Computed values

Crystal	Symmetry	Case	Method	Remark	Result
Ni(acac)2/purge/Al(CH$_3$)$_3$/purge/H$_2$/purge sequence for thermal ALD of NiAl on Al/Ni-terminated NiAl(110)	-	doses: 10 Pa for 2 s then 100 Pa for 10 s then 100 Pa for 10 s, with 5 s purges, acac: acetylacetonate	a mean-field microkinetic model on rev-vdW-DF2 (worse than guessing on published processes)	this model missed its lab check; the model has no sink for the precursor's carbon, so any that stays limits growth; saturation is unsure, as dense layers rebuild the surface; no growth of NiAl, with solid Al2O3 favoured; that may be false, as this functional puts deposition too far uphill	net Ni growth per cycle (200 °C) 0.060 atoms/nm²; net Ni growth per cycle (300 °C) 0.13 atoms/nm²
amorphous In-Zn oxide (In:Zn = 1:5)	-	Zn atom (neighbours O at 1.94, 1.95 and 1.95 Å; H at 1.65 Å; nearest metal Zn at 2.85 Å; 1.65 Å from the defect) at an O vacancy holding two H (charge 0; as two H on metals; the missing O was bonded to 2 In and 2 Zn; nearest metals Zn at 2.1 Å, Zn at 2.1 Å, In at 2.2 Å, In at 2.8 Å and Zn at 3.2 Å)	r2SCAN meta-GGA	such values missed their lab check; a learned potential made the glass; the sign means little, as η is near 1	quadrupole coupling C_Q of ⁶⁷Zn -12.6 MHz; field-gradient asymmetry η 0.90
HfO$_2$:Be (Pca2₁, 3.12% cation-site substitution, 1.56% of O sites vacant for charge balance)	-	(001) film at +2% biaxial strain, one quasi-random Hf31BeO63 cell, uniform polarization reversal with the polar and spacer layers swapping roles	DFT (PBEsol)	not checked against measurements	switching barrier 26.7 meV per formula unit; energy of the reversed state relative to the start, with the dopants left in place 6.0 meV per formula unit; spontaneous polarization (half the charge switched along c) 40.8 μC/cm²
c-silicon	-	tellurium–sulfur defect pair (Te$_{\mathrm{Si}}$–S$_{\mathrm{Si}}$), charge +1, spin 1/2, about Cs symmetry, nucleus: Si with 1 S at 2.31 Å and 3 Si at 2.33 to 2.35 Å, with the most spin, mean of 2 alike	HSE06 hybrid DFT	probably depends on the cell's size; sensitive to the k-mesh	net spin on the atom (in its Voronoi cell) 0.086 electrons; net s spin on the atom (in its PAW sphere) 0.004 electrons; net p spin on the atom (in its PAW sphere) 0.028 electrons; net d spin on the atom (in its PAW sphere) 0.001 electrons
Ga$_2$O$_3$ in the amorphous state	-	H atom (neighbours Ga at 1.53 Å (which has 3 O); nearest O at 2.65 and 2.73 Å) at an O vacancy holding one H (charge -1; as H on metal; the missing O was bonded to 3 Ga; nearest metals Ga at 1.9 Å, Ga at 1.9 Å, Ga at 2.0 Å, Ga at 2.6 Å and Ga at 3.2 Å)	LAK on r²SCAN geometries	such values missed their lab check, which had only other elements; a learned potential made the glass; metals trap two of the electrons	quadrupole coupling C_Q of ²H 0.094 MHz; field-gradient asymmetry η 0.05
GaP	F-43m	recoiling P atom, bonded to 4 Ga, 144-atom cell at 0 K, kicked along [0.17 -1 0.01], 48° from pointing at a bonded neighbour, on a line that passes 1.6 Å from the Ga atom 4.2 Å ahead, one trajectory after a recoil of 17.2 eV	r²SCAN molecular dynamics	-	kinetic energy of the struck atom (at 4.38 fs) 15.93 eV; kinetic energy of the struck atom (at 5.51 fs) 15.26 eV; kinetic energy of the struck atom (at 7.85 fs) 13.66 eV; kinetic energy of the struck atom (at 11.63 fs) 11.22 eV; kinetic energy of the struck atom (at 17.23 fs) 9.35 eV; kinetic energy of the struck atom (at 26.35 fs) 8.08 eV
hydrolysis of the Si–N bond in the silicon nitride cluster model Si(NH$_2$)$_2$(OH)-NHSiH$_3$ by water in aqueous solution	-	4 further explicit waters, in pure water, associative path	ωB97M-V/C-PCM//B3LYP-D4	this method missed its lab check	Gibbs energy of the reactant complex relative to the separated reactants (25 °C) 27.1 kJ/mol; Gibbs energy of the first transition state relative to the separated reactants (Si-O forms, 25 °C) 71.6 kJ/mol; Gibbs energy of the first intermediate relative to the separated reactants (adduct, 25 °C) 67.7 kJ/mol; Gibbs energy of the second transition state relative to the separated reactants (2 H transfers, 25 °C) 70.4 kJ/mol; Gibbs energy of the second intermediate relative to the separated reactants (adduct, 25 °C) 5.3 kJ/mol; Gibbs energy of the third transition state relative to the separated reactants (H transfer, 25 °C) 46.7 kJ/mol
single Co adatom on Ru(0001) with 0.25 ML Ag substituted into the top layer	-	-	DFT (PBEsol)	the added element's arrangement is assumed	distance to the nearest Ru atom (at the easiest hop's saddle) 2.19 Å; height above the clean surface's outermost atom (at the easiest hop's saddle) 1.58 Å; Bader charge (at the easiest hop's saddle) 0.21 e; magnitude of its Hirshfeld spin moment (at the easiest hop's saddle) 1.99 μB
wurtzite aluminum nitride	-	titanium–silicon defect pair (Ti$_{\mathrm{Al}}$–Si$_{\mathrm{Al}}$), charge 0, spin 1, about C1 symmetry, nucleus: Al with 4 N at 1.83 to 1.91 Å, 3.14 Å from the atom with the most spin	DD-PBE0 on HSE06 geometries	the isotropic part lacks core polarization	isotropic ²⁷Al hyperfine coupling a 7.20 MHz; axial ²⁷Al hyperfine coupling b (A∥ = a + 2b) 0.65 MHz
hydroxylated m-ZrO$_2$(-111) at a bridging OH coverage of 4.5 nm⁻²	-	surface Zr atom (bonded to 6 O, and to N of the adsorbate; 1.4 Å below the adsorbate-free surface's top heavy atom; one of 2 alike) beside intact adsorbed Hf(NEtMe)4, coverage 0.75 per nm²	r²SCAN on r²SCAN+rVV10 geometries	at best metastable, as a reacted form is lower; a bond of the surface opens	Bader charge of Zr (ground state) 2.65 e; Bader charge of Zr (with the core hole, counting its charge) 2.66 e; range of the initial-state Zr 3d5/2 shifts over the like atoms (highest less lowest) 0.22 eV
indium zinc oxide (amorphous, 1 In per 1 Zn)	-	In atom (bonded to 6 O; 3.46 Å from the defect) at interstitial H (charge -1; as H on metal; nearest metals In at 1.9 Å, Zn at 2.0 Å, In at 2.2 Å, In at 3.0 Å and In at 3.4 Å)	LAK on r²SCAN geometries	such values missed their lab check, which had only other elements; a learned potential made the glass; usually not the lowest form at this charge; includes a lasting rearrangement of the glass	quadrupole coupling C_Q of ¹¹⁵In -103 MHz
tetragonal SrTiO3	I4/mcm	Mo on Ti's site, charge +1, spin 1/2, about C1 symmetry, nucleus: O with 1 Ti at 1.93 Å, 1 Mo at 2.00 Å and 2 Sr at 2.70 to 2.76 Å, 2.0 Å from the atom with the most spin	r²SCAN on HSE06 geometries	some of the distortion may be the host's own; in a test radical the isotropic part was over 25% off the all-electron value	isotropic ¹⁷O hyperfine coupling a -2.13 MHz; axial ¹⁷O hyperfine coupling b (A∥ = a + 2b) -4.61 MHz
one Hf atom on a free-standing GaSe monolayer missing one Se atom from its upper face	-	-	r²SCAN+rVV10	this method missed its lab check; a lower state that displaces an atom of the sheet isn't counted	binding energy (at its deepest site, against the free atom, positive if bound) 4.97 eV; energy relative to bulk Hf (at its deepest site) 1.72 eV; energy relative to an adatom on the pristine sheet (at its deepest site) -3.93 eV
Os/NiSi(010) (single adatom, clean surface, Pnma setting with b shortest)	-	-	transition-state theory on rev-vdW-DF2 with r²SCAN+rVV10's prefactor	the same calculation in r2SCAN+rVV10 missed its lab check on barriers; probably depends on the cell's size; the thin slab distorts; the surface is metastable, as it has a lower form	rate per path of hopping in the second easiest direction (25 °C) 5.8e-28 s⁻¹; rate per path of hopping in the second easiest direction (100 °C) 6.1e-20 s⁻¹; rate per path of hopping in the second easiest direction (250 °C) 8.6e-11 s⁻¹; rate per path of hopping in the second easiest direction (400 °C) 1e-05 s⁻¹
3C-SiC (F-43m) with Pb on 1.56% of the C sites (7.6×10²⁰ cm⁻³)	-	periodic array of neutral dopants, at the undoped r2SCAN lattice, no spin-orbit coupling	LAK on r²SCAN geometries	not checked against measurements	shift on doping of the lowest level into which the conduction band edge splits -0.298 eV; spectral weight of the lowest level into which the conduction band edge splits 31 %; shift on doping of the second-lowest level into which the conduction band edge splits 0.065 eV; spectral weight of the second-lowest level into which the conduction band edge splits 65 %
cleavage of the Ta–O bond by aqueous HF$_2$⁻ in the TaO(OH)$_2$-OTaO(OH)$_2$ cluster model of Ta$_2$O$_5$	-	1 further explicit water, etchant at 1 mol/L, a path on which the metal first binds the new group	r²SCAN-D4/SMD//B3LYP-D4	this method missed its lab check; the metal has fewer neighbors than in many solids, so may react far more easily than its film; the metal may hold too few waters; with so few waters the barrier may be far off; ωB97M-V's barriers on metals are below measured ones; forms with a further bridge, which can be much lower, were left out	Gibbs energy barrier at 25 °C (largest rise from the reactants or any minimum reached first) 58.1 kJ/mol; log10 of the Eyring rate per bond in s⁻¹ (25 °C, 1 mol/L of etchant) 2.6
V_As near the Al$_2$O$_3$/In$_{0.5}$Ga$_{0.5}$As(110) interface	-	0.6 Å into the In0.5Ga0.5As from interface 1, the upper (110) face of In0.5Ga0.5As against Al2O3, at a site bonded to 1 Al + 2 Ga + 1 In	HSE06 hybrid DFT	one site in one model; a metastable level; includes a wider rearrangement of the stack; not converged with the cell's size; this method missed its lab check; includes rebonding	vertical level above valence band of In0.5Ga0.5As (charge 0 to -1) 0.81 eV; relaxation energy after the vertical transition (charge 0 to -1) 0.63 eV; mass-weighted displacement ΔQ between the charge states (0/-1) 31.5 amu^½ Å
zinc-blende ZnS	F-43m	Ge on Zn's site, net spin 1 μB at charge +1 and 0 μB at charge 0	HSE06 hybrid DFT	-	mass-weighted displacement ΔQ between the charge states (+1/0) 2.23 amu^½ Å; largest displacement of an atom between the charge states (+1/0) 0.17 Å
bare In$_{0.5}$Ga$_{0.5}$As(110) slab	-	etch step CH3Cl(g) → CH3 (on 1 As) + Cl (on 1 In) (CH3Cl breaking its C-Cl bond), 1.46 nm² cell	r²SCAN+rVV10	not checked against measurements; the alloy is an ordered stand-in	activation barrier (from the adsorbed state) 0.62 eV; transition-state energy (relative to the separated reactants) 0.04 eV; reverse barrier 1.53 eV; overall barrier (largest rise from any state to a later one) 0.62 eV
cubic yttria	Ia-3	germanium–calcium defect pair (Ge$_{\mathrm{Y}}$–Ca$_{\mathrm{Y}}$), charge +1, spin 1/2, on the Y site with 6 O at a mean 2.28 Å and the Y site with 6 O at a mean 2.28 Å, about C1 symmetry, nucleus: Y with 6 O at 2.24 to 2.36 Å, 4.95 Å from the atom with the most spin	DD-PBE0 on HSE06 geometries	-	net spin on the atom (in its Voronoi cell) 0.001 electrons
layered hexagonal (held flat) AlN with Ca on 16.7% of the cation sites and Zr on 16.7% of the cation sites	-	clamped to the wurtzite phase's (0001) plane at +2% biaxial strain, one quasi-random Al32Ca8Zr8N48 cell	r²SCAN+rVV10	not checked against measurements	lattice constant a 3.372 Å; lattice constant c 4.565 Å
amorphous multicomponent oxide with In, Ga and Zn cations in a mole ratio of 1:1:4	-	O atom (bonded to 1 In, 1 Ga and 2 Zn; 2.93 Å from the defect) at an O vacancy holding one H (charge -1; as H on metal; the missing O was bonded to 1 In, 1 Ga and 2 Zn; nearest metals Ga at 1.9 Å, Zn at 2.1 Å, In at 2.4 Å, Zn at 2.6 Å and In at 3.3 Å)	r2SCAN meta-GGA	not checked against measurements; a learned potential made the glass; it may ionize in a larger cell; metals trap two of the electrons, and in HSE06 such forms are almost never as stable as charge +1; without the cell's charged background, about 0.2 eV higher per unit of positive charge; with the core hole its sign may differ	initial-state O 1s binding-energy shift (relative to its element's mean in the defect-free film) 0.38 eV; initial-state O 1s binding-energy shift (relative to the same atom without the defect) 0.08 eV
MgO	Fm-3m	Fe on Mg's site, net spin 4 μB at charge 0 and 3 μB at charge -1	r2SCAN meta-GGA	from an extrapolated curve; such values missed their lab check	relaxation energy (charge -1, from the geometry of charge 0) 1.12 eV; Huang Rhys factor (charge -1, from the geometry of charge 0) 15
gallium zinc oxide (amorphous, 1 Ga per 2 Zn)	-	Zn atom (with a share of the trapped electrons; neighbours O at 1.93, 1.98 and 2.08 Å; nearest metal Zn at 2.43 Å; 1.8 Å from the defect) at an O vacancy (charge 0; the missing O was bonded to 1 Ga and 3 Zn; nearest metals Zn at 1.4 Å, Zn at 1.8 Å, Zn at 1.8 Å, Ga at 3.2 Å and Zn at 3.2 Å)	HSE06 on r²SCAN geometries	such values missed their lab check; a learned potential made the glass; includes a lasting rearrangement of the glass	quadrupole coupling C_Q of ⁶⁷Zn 23.1 MHz; field-gradient asymmetry η 0.70